Calculated properties

## 5-layer WSe2 with AbA BcB CaC AbA BcB stacking, sites lettered from the bottom, anions in capitals
r2SCAN+rVV10 results
remark: not checked against measurements
conduction band minimum relative to the vacuum above (at 0.56 of the way from Γ to K): -3.924 eV
share of the conduction band minimum on layer 1 from the bottom: 24 %
share of the conduction band minimum on layer 2 from the bottom: 39 %
share of the conduction band minimum on layer 3 from the bottom: 26 %
share of the conduction band minimum on layer 4 from the bottom: 9 %
share of the conduction band minimum on layer 5 from the bottom: 2 %